Computed values

KZnCrF6 (P-31c) | r²SCAN+U | conduction-band effective mass parallel to the ab plane: 16 m₀
Rb3TbDy2O6 (C2/m) | r²SCAN | a-axis electron effective mass: 0.56 m₀ | m$_{e}$* along b: 0.56 m₀ | m$_{e}$* (⊥ ab): 0.63 m₀